First-principles data

PBEsol on HSE06 geometries run on m-zirconium(IV) oxide, substitutional C impurity at the O site (CO), charge state +2, S = 1, O site with 3 Zr neighbors at 2.09 Å on average, approximate C1 symmetry (remark: such values missed their lab check; this charge is never the stable one; the ground state is unsure; not corrected for spin contamination; values under 150 MHz may be the supercell's) finished: axial ZFS D_SS from the spin-spin interaction alone = 13052 MHz, magnitude of the spin-spin contribution to the fine-structure parameter E = 86 MHz
TASK on r2SCAN geometries run on P63mc 4H-SiC with 2.78% Te occupancy of the Si sublattice (1.3×10²¹ cm⁻³), neutral dopants periodically arranged on quasi-cubic sites (4 C neighbors, C_s symmetry), undoped lattice constants from r2SCAN, SOC omitted (remark: not checked against measurements; another form is close in energy, and other methods may prefer it) finished: calculated average energy of the dopant-induced band in the gap above E_v = 2.06 eV, calculated low-energy edge of the impurity band in the forbidden gap, measured from the VB top = 1.86 eV, calculated in-gap impurity band top (VBM = 0) = 2.28 eV, fractional occupancy f of the in-gap impurity band = 100 %, projection of the in-gap impurity band onto the Te atom = 32 %, contribution of the atoms neighboring Te to the in-gap impurity band = 34 %